TaSi$_{2}$ (P6$_{2}$22), H interstitial, under 1 bar of H2, if no compound forms | r²SCAN (remark: not checked against measurements) | log10 of the hydrogen solubility (atoms per host atom) at 100 °C -17.4 | log10 of the hydrogen solubility (atoms per host atom) at 400 °C -11.3 | log10 of the hydrogen solubility (atoms per host atom) at 800 °C -8.4